hexagonal ZnHf4C3 [P63/mmc] by r2SCAN meta-GGA → states at the Fermi level per eV per atom of its element (Hf 5d) 0.30, states at the Fermi level per eV per atom of its element (Zn 3d) 0.012, states at the Fermi level per eV per atom of its element (C 2p) 0.058
monoclinic In6Pt10Pd [C2/m] by r2SCAN meta-GGA → states at the Fermi level per eV per atom of its element (Pd 4d) 0.21, states at the Fermi level per eV per atom of its element (Pt 5d) 0.30, states at the Fermi level per eV per atom of its element (In 5s) 0.052, states at the Fermi level per eV per atom of its element (In 5p) 0.19
orthorhombic CuMg2Ca2 [Ibam] by r2SCAN meta-GGA → states at the Fermi level per eV per atom of its element (Ca 3d) 0.75, states at the Fermi level per eV per atom of its element (Cu 3d) 0.079
La3BiSb2 [Immm] by r²SCAN+rVV10 → states at the Fermi level per eV per atom of its element (La 5d) 0.068, states at the Fermi level per eV per atom of its element (La 4f) 0.019, states at the Fermi level per eV per atom of its element (Bi 6s) 0.00, states at the Fermi level per eV per atom of its element (Bi 6p) 0.073, states at the Fermi level per eV per atom of its element (Sb 5s) 0.00, states at the Fermi level per eV per atom of its element (Sb 5p) 0.059
tetragonal In5RuHf [P4/mmm] by r2SCAN meta-GGA → states at the Fermi level per eV per atom of its element (Hf 5d) 0.71, states at the Fermi level per eV per atom of its element (Ru 4d) 0.82, states at the Fermi level per eV per atom of its element (In 5s) 0.045, states at the Fermi level per eV per atom of its element (In 5p) 0.21
orthorhombic WNb5 [Cmmm] by r2SCAN meta-GGA → states at the Fermi level per eV per atom of its element (Nb 4d) 1.05, states at the Fermi level per eV per atom of its element (W 5d) 0.78
CaCu5-type Ir5Nd by r2SCAN meta-GGA → states at the Fermi level per eV per atom of its element (Nd 5d) 0.36, states at the Fermi level per eV per atom of its element (Ir 5d) 1.26
monoclinic GaRuCa4 [C2/c] by r2SCAN meta-GGA → states at the Fermi level per eV per atom of its element (Ca 3d) 0.20, states at the Fermi level per eV per atom of its element (Ru 4d) 0.56, states at the Fermi level per eV per atom of its element (Ga 4s) 0.014, states at the Fermi level per eV per atom of its element (Ga 4p) 0.48
orthorhombic CoCaN3 [Pmma] by r2SCAN meta-GGA → states at the Fermi level per eV per atom of its element (Ca 3d) 0.13, states at the Fermi level per eV per atom of its element (Co 3d) 0.53, states at the Fermi level per eV per atom of its element (N 2p) 0.20
orthorhombic InZn5Ba12 [Immm] by r2SCAN meta-GGA → states at the Fermi level per eV per atom of its element (Ba 5d) 0.88, states at the Fermi level per eV per atom of its element (Zn 3d) 0.005, states at the Fermi level per eV per atom of its element (In 5s) 0.040, states at the Fermi level per eV per atom of its element (In 5p) 1.66
tetragonal Ga8Pd [I4/mmm] by r2SCAN meta-GGA → states at the Fermi level per eV per atom of its element (Pd 4d) 0.24, states at the Fermi level per eV per atom of its element (Ga 4s) 0.12, states at the Fermi level per eV per atom of its element (Ga 4p) 0.31
monoclinic HfScSr2O6 [C2/m] by r2SCAN meta-GGA → states at the Fermi level per eV per atom of its element (Sr 4d) 0.073, states at the Fermi level per eV per atom of its element (Sc 3d) 0.029, states at the Fermi level per eV per atom of its element (Hf 5d) 0.021, states at the Fermi level per eV per atom of its element (O 2p) 1.02
monoclinic RuBaGe2 [P21/m] by r2SCAN meta-GGA → states at the Fermi level per eV per atom of its element (Ba 5d) 0.39, states at the Fermi level per eV per atom of its element (Ru 4d) 0.76, states at the Fermi level per eV per atom of its element (Ge 4s) 0.033, states at the Fermi level per eV per atom of its element (Ge 4p) 0.35
orthorhombic AuCo2Y6 [Immm] by r2SCAN meta-GGA → states at the Fermi level per eV per atom of its element (Y 4d) 0.73, states at the Fermi level per eV per atom of its element (Co 3d) 0.37, states at the Fermi level per eV per atom of its element (Au 5d) 0.060
Sc4Pt5 [P63/mcm] by r2SCAN meta-GGA → states at the Fermi level per eV per atom of its element (Sc 3d) 0.52, states at the Fermi level per eV per atom of its element (Pt 5d) 0.14
monoclinic SnGa3Ca2 [Cm] by r2SCAN meta-GGA → states at the Fermi level per eV per atom of its element (Ca 3d) 0.35, states at the Fermi level per eV per atom of its element (Ga 4s) 0.072, states at the Fermi level per eV per atom of its element (Ga 4p) 0.26, states at the Fermi level per eV per atom of its element (Sn 5s) 0.049, states at the Fermi level per eV per atom of its element (Sn 5p) 0.29